Computed values

formula & symmetry & case & functional & remark & E_surf [J/m2] \\
\hline
NaPb14GdTe24 (100) & No. 1 & - & r2SCAN meta-GGA & - & 0.21 \\
Pt2AuAl & P4/mbm & (110) surface & r2SCAN meta-GGA & perhaps lowered by a distortion & 1.66 \\
MgZr3N (221) & No. 221 & - & r2SCAN meta-GGA & - & 1.97 \\
ZnGa5TiN7 & P1 & (014) surface & r2SCAN meta-GGA & may be polar & 1.94 \\
Rb2Ta2WTeO12 (12-1) & No. 12 & - & r2SCAN meta-GGA & perhaps lowered by a distortion & 1.03 \\
KLiCe2O5 (001) & No. 140 & - & r2SCAN meta-GGA & - & 0.86 \\
Li11CuMo6O24 (01-1) & No. 1 & - & r2SCAN meta-GGA & - & 0.46 \\
CsCu5O3 (0001) & No. 166 & - & r²SCAN+U+rVV10 & may be polar & 0.80 \\